Computed values

amorphous InGaZnO$_{4}$ (a-InGaZnO$_{4}$), O atom (bonded to 1 In, 1 Ga and 2 Zn; 3.24 Å from the defect) at an O vacancy (charge 0; the missing O was bonded to 1 In, 1 Ga and 2 Zn; nearest metals Ga at 1.7 Å, Zn at 1.8 Å, Zn at 2.3 Å, In at 2.4 Å and Zn at 3.2 Å); HSE06 on r²SCAN geometries (remark: such values missed their lab check; a learned potential made the glass; the sign means little, as η is near 1); ¹⁷O quadrupole coupling C_Q (eQV_zz/h): -1.26 MHz